1. Zn3HgSeTe2S (space group Pm): Stillinger-Weber (force field) bulk elastic modulus 72 GPa
2. CdLi2F6 (space group Fm-3m): HSE06 V/N 13.4 Å^3/atom
3. Al2CuTi2 (space group I4mm): vdW-DF3-opt2 density of states N(E) averaged over approximately E_F ± 0.4 eV 0.707 states/eV per atom
4. TeSe2 (space group C2/m), +2% [001] uniaxial strain, lateral dimensions fixed: r²SCAN+D4 E(ε) − E(0) 2.351 meV/atom, uniaxial stress σ (positive in tension) 1.414 GPa
5. AlSbAs2 (space group Cm): PBEsol density of states N(E) averaged over approximately E_F ± 0.2 eV 0.213 states/eV per atom, Hill shear modulus 38.30 GPa, Young's modulus (Voigt–Reuss–Hill average) 96.90 GPa, ħω_p (directional average) 5.247 eV, ρ_0λ averaged over transport directions 18.80 10⁻¹⁶ Ω m², Poisson's ratio (Hill) 0.265
6. ZnCaTe2 (space group P-31m): TM (remark: doubtful: the cell and its end members may not have kept one structure) energy of mixing ΔE_mix (reference states: CaTe and ZnTe, both in space group P63/mmc) 105.9 meV/atom
7. LaYAgMg (space group P4mm): PET-MAD-S 1.6 (machine-learned potential) (remark: doubtful: it relaxed to a cell whose proportions differ from the given one's by over 8%) c44 26.47 GPa, Poisson's ratio (Hill) 0.323, longitudinal acoustic velocity (polycrystalline average) 3.534 km s⁻¹, v_t (polycrystal) 1.806 km s⁻¹, elastic Debye temperature θ_D 199.7 K
8. Li2KRbSe2 (space group P4mm), (110)-plane biaxial strain: -3%: MS1 V/N 24.7 Å^3/atom